Within DFT-PBEsol, HfMoN2 in P-6m2 (under 10 GPa) is found to have a N(E) within ~0.2 eV of E_F of 0.286 states/eV per atom and a mean carrier speed at the Fermi energy of 2.566 10⁵ m/s.
Within MACE-MPA-0 (machine-learned potential), CoPtAl2 in Fm-3m (on the lattice of CoNiAl2) is found to have a bulk modulus B_0 of 319 GPa.